When intact adsorbed CF4 on bare, unpassivated (-111) surface of the monoclinic polymorph of HfO<sub>2</sub> (coverage 0.76 per nm²) is calculated with r2SCAN on r2SCAN+rVV10 geometries, the change in the vacuum energy level from the adsorbate-free to the adsorbate-covered surface is -0.26 eV.
When intact adsorbed MoOCl4 on (101) face of alpha-cristobalite SiO<sub>2</sub> carrying 4.9 hydroxyls per square nanometre as single silanols (coverage 0.61 per nm²) is calculated with r2SCAN on r2SCAN+rVV10 geometries, the change in the vacuum energy level from the adsorbate-free to the adsorbate-covered surface is 0.25 eV.